Simulation summary

| compound | case | theory | remark | result |
|---|---|---|---|---|
| the gas-phase dissociative electron attachment e⁻ + Cu(acac)(PMe3) → Cu(acac)⁻ + PMe3 | acac: acetylacetonato | ωB97M-V//ωB97X-D3(BJ) | not checked against measurements | thermochemical threshold at 0 K 1.44 eV |
| amorphous Ta₅₀N₃₂O₁₈ with one Ta atom replaced by Ge | arithmetic mean over sites | RPBE on r2SCAN geometries | not checked against measurements; a learned potential made the glass | substitutional formation energy referenced to bulk Ge and bulk Ta 1.58 eV |